Crystal	Space group	Method	Result
PbFr$_2$S$_3$	C2/m	r²SCAN+rVV10	distance to the convex hull 43 meV per atom; density 5.45 g/cm³; formation energy with SOC -0.882 eV/atom
monoclinic Na2KRb3Br6	C2/m, no. 12	DFT-HSE06	calculated band gap E$_g$ 5.39 eV